Formula  Space group  System  Theory  Remark  Result
tantalum dioxide fluoride  Imma  V_O[0] (site 1 of 2), 32-atom simulation cell  MS-B86bl  doubtful: the moment doesn't fit the electron count, so bands are partly filled on this k-mesh  total spin moment ms of the cell 1.112 Bohr magnetons; maximum site-projected spin moment 0.170 Bohr magnetons
BaPtGa  P4/nmm  -  DFT-HSE06  doubtful: it includes the strain energy of another functional's geometry  formation energy -0.80 eV/atom